First-principles data

Calculations on Ir3Ga2Al in P4/mmm (+1.5% biaxial strain in the (001) plane) with TM yield a volume of 13.9 Å³ per atom.